Computed values

Within DFT-HSE06, a 2D sheet of SnZrS4 (in the ZrSnSe4 lattice) is found to have a calculated band gap of 1.26 eV.
Within DFT-PBEsol, Zr2PbBaO6 [Pmm2, No. 25] ([001] axis strained by +1%, remaining dimensions unchanged) is found to have a mean distance to the nearest neighbour of 2.164 Å, a shortest distance from Zr to its first shell of neighbours of 2.005 Å and a longest distance from Zr to its first shell of neighbours of 2.196 Å.